Simulation summary

Compound	Symmetry	Method	Remark	Theoretical direct band gap [eV]
Ba2SbSnP	P21/m	r2SCAN meta-GGA	doubtful: the gap is so narrow that the bands may be crossed or inverted	0.603